Calculated properties

Crystal  Symmetry  System  Method  Remark  Result
CBr4N2S3  Pna21  at 2 GPa  rVV10  -  lowest zone-center optical phonon frequency (negative if imaginary) 36.73 cm-1
MnPt5Co6  Cmmm  -  PET-OMat-S (machine-learned potential)  -  lowest zone-center optical phonon frequency (negative if imaginary) 98.79 cm-1
LaPtSn2  P21/m  -  SevenNet-0 (machine-learned potential)  -  lowest zone-center optical phonon frequency (negative if imaginary) 32.83 cm-1
Fe4Co3  I4/mmm  -  SevenNet-0 (machine-learned potential)  -  lowest zone-center optical phonon frequency (negative if imaginary) 92.52 cm-1
Hf3ZrO8  Amm2  (001)-plane biaxial strain: +3%  DFT-r2SCAN  -  lowest zone-center optical phonon frequency (negative if imaginary) -78.85 cm-1; relative permittivity ε_r (electronic contribution, averaged over directions) 4.858; orientationally averaged refractive index in the long-wavelength limit 2.204
FeRhAg  P4/nmm  -  MACE-MPA-0 (machine-learned potential)  not the ground state  lowest zone-center optical phonon frequency (negative if imaginary) 64.73 cm-1
MgCuP  P4/nmm  -  HSE12  -  lowest zone-center optical phonon frequency (negative if imaginary) 120.8 cm-1
Mg2Hg2SSe3  R3m  -  DFT-PBEsol  -  lowest zone-center optical phonon frequency (negative if imaginary) 19.79 cm-1
MnFe3Pt12  Im-3m  -  MACE-MPA-0 (machine-learned potential)  not the ground state  lowest zone-center optical phonon frequency (negative if imaginary) 59.17 cm-1
LaLuCu2O4  P-3m1  -  GAM  -  lowest zone-center optical phonon frequency (negative if imaginary) 21.99 cm-1
ThSi2-type uranium disilicide  -  -  DFT-PBEsol  -  lowest zone-center optical phonon frequency (negative if imaginary) 99.41 cm-1
Ag4WO5  I4/m  -  PET-OMAD-S (machine-learned potential)  -  lowest zone-center optical phonon frequency (negative if imaginary) -89.18 cm-1
InGa4P2Sb3  Imm2  -  PET-MAD-S 1.6 (machine-learned potential)  -  lowest zone-center optical phonon frequency (negative if imaginary) 44.94 cm-1
Pd6Ni2AuSn3  C2/m  -  MACE-MPA-0 (machine-learned potential)  -  lowest zone-center optical phonon frequency (negative if imaginary) 38.72 cm-1
Ta2Au2C  R-3m  -  MACE-MPA-0 (machine-learned potential)  -  lowest zone-center optical phonon frequency (negative if imaginary) 41.07 cm-1
NbLi7  Fm-3m  -  WC  -  lowest zone-center optical phonon frequency (negative if imaginary) 42.86 cm-1
Ta3CoAu2Zn6  Cmmm  -  PET-OMat-S (machine-learned potential)  not the ground state  lowest zone-center optical phonon frequency (negative if imaginary) 54.84 cm-1
CoPd4Ni8  C2/m  -  MACE-MPA-0 (machine-learned potential)  -  lowest zone-center optical phonon frequency (negative if imaginary) 73.81 cm-1
Fe7Co2Al3  Cm  -  EAM (force field)  -  lowest zone-center optical phonon frequency (negative if imaginary) 105.6 cm-1
Ca4SbAsBr2  I-4m2  -  DFT-PBEsol  -  lowest zone-center optical phonon frequency (negative if imaginary) 39.58 cm-1
Re6IrCo  P4/mmm  -  MACE-MPA-0 (machine-learned potential)  -  lowest zone-center optical phonon frequency (negative if imaginary) 85.28 cm-1
Mg3Y3RhAgZn  P-6  -  PET-MAD-S 1.6 (machine-learned potential)  -  lowest zone-center optical phonon frequency (negative if imaginary) 80.47 cm-1
Ag3SeH  Pm-3m  -  PET-MAD-S 1.6 (machine-learned potential)  -  lowest zone-center optical phonon frequency (negative if imaginary) -41.35 cm-1
TlYbBr3  Pm-3m  -  DFT-PBEsol  -  lowest zone-center optical phonon frequency (negative if imaginary) -39.83 cm-1; relative permittivity ε_r (electronic contribution, averaged over directions) 3.903; orientationally averaged refractive index in the long-wavelength limit 1.976; double refraction (n_e − n_o) 0.000